First-principles data

crystal  space group  case  method  remark  result
ZnCd5Te6  P31m  -  PBE+D3(BJ)  doubtful: it includes the strain energy of another functional's geometry  heat of formation -0.34 eV per atom
WMoS4  -  isolated sheet, -1.5% in-plane biaxial strain  Stillinger-Weber (force field)  -  E(ε) − E(0) 5.984 meV/atom; mean normal membrane stress (tension positive) -2.353 N/m
ZrMnCu2  P4mm, No. 99  -  PET-OMat-S (machine-learned potential)  -  heat of formation 0.03 eV per atom
Pb4S2SeTe  I-4m2  -  DFT-r2SCAN  -  directionally averaged hole effective mass (harmonic mean) 0.124 m0
Al5BP6  Cm, No. 8  -  PET-OMat-S (machine-learned potential)  -  compression modulus 90 GPa
Ga2AlN3  P3m1, No. 156  [0001] axis strained uniaxially by +2.4%  revPBE  -  mean atomic volume 12.1 Å³/atom
Fe2CoAl  P4/mmm, No. 123  -  revPBE  -  density of electronic states g(E) within roughly 0.2 eV on either side of the Fermi level 0.905 states/eV per atom; average Fermi velocity 2.495 10⁵ m/s; spin polarisation in the vicinity of the Fermi level -59.13 %; largest single-site spin moment (m_max) 2.031 μ_B
Ba5V4O15  P-3m1, No. 164  -  PBE+U  -  heat of formation -2.86 eV per atom